DFT results

We ran r²SCAN on InSnO2 [R-3m] and found that its interband ε$_{2}$ at 0.5 eV is 7.4, its interband ε$_{2}$ at 0.75 eV is 7.6, its interband ε$_{2}$ at 1 eV is 8.1, its interband ε$_{2}$ at 1.25 eV is 4.1, its interband ε$_{2}$ at 1.5 eV is 1.8 and its interband ε$_{2}$ at 2 eV is 0.98.
When BaSrGa$_{2}$Si$_{2}$ [P6$_{3}$/mmc] is calculated with r²SCAN, the interband ε$_{2}$ at 0.5 eV is 4.5, the interband ε$_{2}$ at 0.75 eV is 5.3, the interband ε$_{2}$ at 1 eV is 16, the interband ε$_{2}$ at 1.25 eV is 8.8, the interband ε$_{2}$ at 1.5 eV is 5.2 and the interband ε$_{2}$ at 2 eV is 8.7.